{"formula": "low-density amorphous structure of InGaZnO4 at 5.24 grams per cubic centimetre", "case": "O atom (of a hydroxyl; neighbours Ga at 1.88 Å (which has 4 O), In at 2.15 Å (5 O); H at 0.966 Å; 0.97 Å from the defect) at interstitial H (charge +1; as a hydroxyl; nearest metals Ga at 2.4 Å, In at 2.6 Å, Zn at 3.2 Å, Zn at 3.4 Å and Ga at 3.8 Å)", "xc": "r2SCAN with half a core hole", "remark": "such values missed their lab check; a learned potential made the glass; the structure isn't a minimum in HSE06", "O K-edge NEXAFS onset shift referenced to the same atom without the defect [eV]": 2.63, "O K-edge absorption centroid shift relative to the same atom without the defect [eV]": 1.73}
{"formula": "4H-SiC (P63mc) with Bi on 2.78% of the Si sites (1.3×10²¹ cm⁻³)", "case": "periodic array of neutral dopants, site beside 4 C (quasi-cubic), at the undoped r2SCAN lattice, site symmetry 3m", "xc": "DFT-r2SCAN", "remark": "not checked against measurements; another form is close in energy, and other methods may prefer it", "relative change in lattice parameter c on relaxing the cell [%]": 0.707, "linear strain transverse to c on releasing the cell constraint [%]": 0.633, "dopant lattice expansion coefficient β = (Δa/a)/N [Å³]": 4.89, "theoretical strain-induced band-gap shift (dopant lattice strain only) [eV]": -0.003}
{"formula": "α-quartz SiO2(0001) with 9.7 geminal silanols per nm²", "case": "etch step (*O)SiF3 + MeOH(g) → *OH + SiF3(OCH3)(g) (MeOH breaking the last Si-O back bond; once the site has reacted with 1 HF), 1.44 nm² cell", "xc": "r2SCAN+rVV10", "Si-O distance at the transition state (a bond that the reaction forms) [Å]": 1.72, "O-H distance at the transition state (a bond that the reaction forms) [Å]": 1.18, "scissile O–H bond length in the transition structure [Å]": 1.30, "scissile Si–O bond length in the transition structure [Å]": 1.87, "TS imaginary frequency (lower bound) [cm^-1]": 1072}
{"formula": "gaseous MgH(NH2)", "case": "name: amidohydridomagnesium", "xc": "ωB97M-V without VV10//ωB97X-D3(BJ)", "remark": "not checked against measurements", "α_iso (static, electronic) [Å³]": 5.95}
{"formula": "Pb2ZrTiO6", "sg": "R3m", "case": "Ru on Ti's site", "xc": "DD-RSH-CAM", "remark": "less sure for a partly filled d or f shell", "donor level (+1/0) above E_v [eV]": 1.62, "donor level (+1/0) below E_c [eV]": 2.76, "acceptor level (0/−1) above E_v [eV]": 2.22, "acceptor level (0/−1) below E_c [eV]": 2.16, "double acceptor level (−1/−2) above E_v [eV]": 2.90, "double acceptor level (−1/−2) below E_c [eV]": 1.48}
{"formula": "gaseous TiCp⁺", "case": "triplet, cation of: (cyclopentadienyl)titanium", "xc": "ωB97X-D3(BJ)", "shortest centre–ligand Ti–C bond distance [Å]": 2.259, "longest Ti–C distance from the central atom to a ligand [Å]": 2.321}
{"formula": "gas-phase reaction ZnMe(NEtMe) → Zn(NEtMe) + Me", "xc": "ωB97M(2)//PBE0-D3(BJ)", "remark": "the same calculation in ωB97M-V missed its lab check", "bond dissociation enthalpy, ΔH_298 [kJ/mol]": 325.0}
{"formula": "reaction Al(CH3CH(CH3)O)(C2H5)2* → Al(CH3CH(CH3)O)(C2H5)* + C2H5* on Al-terminated γ-TiAl(110)", "xc": "r2SCAN+rVV10//rev-vdW-DF2", "remark": "this method puts whole depositions too far uphill; the slab's lower magnetic state isn't used", "reaction energy at infinite separation of the adsorbed species [eV]": 0.04}
{"formula": "3C-silicon carbide", "sg": "#216", "case": "C interstitial, 3C polytype, charge +1, spin 1/2, about D2 symmetry, nucleus: Si with 4 C at 1.83 to 1.87 Å, 1.83 Å from the atom with the most spin, mean of 4 alike", "xc": "r2SCAN on HSE06 geometries", "local spin population from Voronoi analysis [electrons]": 0.026}
{"formula": "aqueous cleavage of the Si-O bond of Si(CH3)3-OSi(OH)3 (a cluster model of a silylated oxide or low-k film) by HF with HCl", "case": "3 further explicit waters, etchant at 1 mol/L, its parts already together, direct path with no adduct", "xc": "ωB97M-V/SMD//B3LYP-D4", "remark": "this method missed its lab check", "ΔG of the reactant complex vs. separated reactants (25 °C) [kJ/mol]": 13.0, "ΔG(25 °C) for separated reactants → TS (Si–O cleavage with Si–F formation and 2 H transfers) [kJ/mol]": 87.3, "ΔG_PC relative to isolated reactants (T = 25 °C) [kJ/mol]": 7.5}
{"formula": "organosilicate glass (SiCOH) with two methyl groups to three Si (modelled as Si27C18O45H54)", "case": "one He atom, at one cell's bottleneck, in a ring of 13 Si and 13 O atoms, centred 1.48 Å from the nearest atom of the undisturbed glass, closest contact He to H 2.21 Å, at the transition state", "xc": "r2SCAN+rVV10", "remark": "the glass is a bond-switching model", "maximum guest harmonic frequency in the frozen-host approximation [cm^-1]": 290, "2nd highest harmonic frequency from the guest-only partial Hessian [cm^-1]": 130}
{"formula": "(110) facet of CoSi2, Co/Si-terminated, with adsorbed CH2CHCH2", "case": "1.21 nm² cell", "xc": "optB88-vdW//rev-vdW-DF2", "remark": "not checked against measurements", "mean formation energy per adsorbate at 7.4 per nm², against CH4(g) and H2(g) [eV]": 3.10}
{"formula": "bare W(110)", "case": "bis(tert-butylimido)bis(dimethylamido)molybdenum adsorbed on a full inhibitor layer of ethanol (bound by EtOH → C2H5O* + ½ H2; 6.7 per nm²), 1.48 nm² cell", "xc": "transition-state theory on optB88-vdW//r2SCAN+rVV10", "remark": "not checked against measurements; with estimated vibrations", "Arrhenius E_des for intact molecular desorption at 250 °C [eV]": 0.96, "lg(k_des/s⁻¹), molecular desorption, T = 150 °C": 8.3, "lg(k_des/s⁻¹), molecular desorption, T = 250 °C": 10.5, "lg(k_des/s⁻¹), molecular desorption, T = 350 °C": 12.0}
{"formula": "a-In–Ga–Zn–O with cation ratio In:Ga:Zn = 1:3:6", "case": "Zn atom (bonded to 4 O; to 5 O without the defect; 2.47 Å from the defect) at an O vacancy holding one H (charge +1; as H on metal; the missing O was bonded to 2 Ga and 2 Zn; nearest metals Ga at 1.9 Å, Zn at 2.1 Å, Zn at 2.5 Å, Ga at 3.0 Å and Zn at 3.1 Å)", "xc": "LAK on r2SCAN geometries", "remark": "such values missed their lab check; a learned potential made the glass", "⁶⁷Zn quadrupole coupling constant (C_Q) [MHz]": 42.3}
{"formula": "an O vacancy holding one H in amorphous In-Ga oxide (In:Ga = 1:2)", "xc": "HISS", "remark": "a learned potential made the glass; not checked against measurements", "standard deviation of the easiest single hop's barrier height over sites, for H hopping from metal to metal in charge state +1 [eV]": 0.81, "σ_sites of the minimum single-hop barrier for H moving from a metal to a hydroxyl, q = +1 [eV]": 0.25}
{"formula": "Ru(chd)(CO)2 adsorbed on Ru(10-15)", "case": "chd: 1,3-cyclohexadiene", "xc": "RPBE//rev-vdW-DF2", "remark": "the same calculation in rev-vdW-DF2 missed its lab check; some starts fell apart, so it may be short-lived", "ΔE_f [Ru(s), CH4(g), H2O(g), H2(g) reference] [eV]": 8.85}